- Ca/W co-substituted Pca2₁ Hf0.5Zr0.5O2 (Ca on 6.25% of cation sites, W on 6.25% of cation sites), zero stress, one Hf14Zr14Ca2W2O64 special quasirandom structure (SQS): r²SCAN+rVV10 effective coordination number of Ca 6.7, mean bond length of Ca 2.295 Å, effective coordination number of Hf 6.6, mean bond length of Hf 2.128 Å, effective coordination number of Zr 6.6, mean bond length of Zr 2.142 Å
- isolated GaN(11-20) slab of 10 cation planes built from the P6_3mc wurtzite phase, nothing adsorbed on either face: r²SCAN on r²SCAN+rVV10 geometries (remark: not checked against measurements) surface energy (mean of both faces) 1.96 J/m2, energy relative to the bulk wurtzite (P63mc) phase 350.7 meV per cation, magnitude of the difference between its faces' vacuum levels 0.00 eV
- an NbOI2-type monolayer of NbOCl2, at +4% strain along the metal-oxygen chain axis with the other axis held, relaxed from a polar start: r2SCAN (remark: not checked against measurements) valence band maximum relative to the vacuum above -6.220 eV, conduction band minimum relative to the vacuum above -4.743 eV
- the gas-phase dissociation GaMeF2⁺ → GaF2 + CH3⁺: ωB97M-V//ωB97X-D3(BJ) (remark: not checked against measurements) dissociation energy at 0 K 1.96 eV
- polar o-Hf0.5Zr0.5O2 with 3.12% of the cations replaced by Ca and 1.56% of the O sites left vacant as compensation, unstressed, a single quasi-random Zr16Hf15CaO63 supercell, uniform P reversal in which polar and spacer layers trade places: r²SCAN+rVV10 (remark: not checked against measurements; the band's highest image may be no saddle; another path to the same state is lower) switching barrier 104.2 meV per formula unit
- gas-phase reaction Co(acac)(C2H4)2 + NH3 → Co(NH2)(C2H4)2 + Hacac, acac: acetylacetonato: r²SCAN-D4//PBE0-D3(BJ) (remark: not checked against measurements; a ground state's spin is unsure) reaction enthalpy at 298 K 115.6 kJ/mol
- α-In2Se3-structured In2S3 single layer, at -2% biaxial strain, uniform polarization reversal at fixed lattice, starting with the fourfold metal below and sixfold above, s is the path length over all atoms: r²SCAN+rVV10 (remark: not checked against measurements) height of the middle anion above the metals' mean at s = 2.82 Å 0.00 Å, height of the middle anion above the metals' mean at s = 3.26 Å -0.06 Å, height of the middle anion above the metals' mean at s = 3.61 Å -0.14 Å, height of the middle anion above the metals' mean at s = 4 Å -0.23 Å, height of the middle anion above the metals' mean at s = 4.42 Å -0.30 Å, height of the middle anion above the metals' mean at s = 4.93 Å -0.35 Å
- non-crystalline SiOCN with 11 atom % H (represented by Si40O40N18C10H14), reaction Si-C + NH3 → Si-NH2 + H-C of one molecule with one Si-C bond, one typical scissile bond of 1.88 Å, first coordination shell of the attacked Si: 2 O, 1 N, 1 C, of the leaving C: 2 H, 2 Si at 106°, 106° and 129° from the bond: rev-vdW-DF2 on r²SCAN+rVV10 geometries (remark: barely checked against measurements; the glass is a bond-switching model; probably about 0.2 eV too low, to judge by coupled cluster on molecules) transition-state energy (relative to the free gas and the empty glass) 2.16 eV, activation barrier (from the molecule's lowest state beside the bond) 2.09 eV
- H2O + Ge(OH)(GeH3)3 → GeH4 + Ge(OH)2(GeH3)2 (in water), undissociated species, c = 1 mol/L, pure H2O as implicit solvent only: DLPNO-CCSD(T)/CBS//B3LYP-D4 plus ωB97M-V/SMD solvation (remark: checked against only a few measurements) Gibbs energy of reaction at 25 °C -5.7 kJ/mol
- α-quartz SiO2 (P3221), Zr on Si's site next to interstitial O, charge +2, spin 1, about C1 symmetry, nucleus: O with 1 O at 1.22 Å, part of the defect and with the most spin: HSE06 isotropic ¹⁷O hyperfine coupling a -39.2 MHz, axial ¹⁷O hyperfine coupling b (A∥ = a + 2b) 56.0 MHz, quadrupole coupling eQVzz/h of ¹⁷O -8.11 MHz, field-gradient asymmetry η 0.35, net spin on the atom (in its Voronoi cell) 1.173 electrons, net s spin on the atom (in its PAW sphere) 0.016 electrons
- the reaction Ru(CH2CHCH2)2(cod)(g) + 9 H2(g) → Ru(s) + 4 C2H4(g) + 6 CH4(g), cod: 1,5-cyclooctadiene: r²SCAN+rVV10//rev-vdW-DF2 (remark: this method missed its lab check, putting depositions too far uphill) electronic reaction energy -5.77 eV, reaction free energy with each gas at 1 bar (200 °C) -6.16 eV, reaction free energy with each gas at 1 bar (300 °C) -6.45 eV, reaction free energy with each gas at 1 bar (400 °C) -6.71 eV
- La-substituted wurtzite GaN (16.7% cation-site substitution), (0001) film, -3% biaxial strain, one Ga40La8N48 SQS: r²SCAN+rVV10 mean Born effective charge of Ga (perpendicular to c) 2.65 e, mean Born effective charge of Ga (along c) 2.82 e, mean Born effective charge of La (perpendicular to c) 3.91 e, mean Born effective charge of La (along c) 4.18 e, mean Born effective charge of N (perpendicular to c) -2.86 e, mean Born effective charge of N (along c) -3.04 e